Simulation summary

hexagonal La2O3 [P-3m1, No. 164], F_O–V_O center, charge -3, spin 1, on the O site with 6 La at a mean 2.73 Å and the O site with 4 La at a mean 2.39 Å, about C1 symmetry, nucleus: O with 4 La at 2.30 to 2.46 Å, 2.43 Å from the atom with the most spin by HSE06 hybrid DFT (remark: the ground state is unsure) -> isotropic ¹⁷O HFCC -1.59 MHz, ¹⁷O dipolar hyperfine coupling T (A∥ = a_iso + 2T) 1.47 MHz, ¹⁷O CQ -1.21 MHz, asymmetry of the EFG tensor 0.88, integrated spin magnetization in the atom's Voronoi volume 0.118 electrons, atomic p spin population ρp (PAW sphere) 0.022 electrons
β-Ga2O3, In_Ga–O_i center, charge -1, spin 1/2, on the Ga site with 6 O at a mean 2.00 Å, about C1 symmetry, nucleus: O with 3 Ga at 1.80 to 1.97 Å, 4.54 Å from the atom with the most spin by PBEsol on HSE06 geometries (remark: this charge is never the stable one) -> isotropic ¹⁷O HFCC -10.6 MHz, ¹⁷O dipolar hyperfine coupling T (A∥ = a_iso + 2T) -4.64 MHz, ¹⁷O CQ 6.14 MHz, integrated spin magnetization in the atom's Voronoi volume 0.027 electrons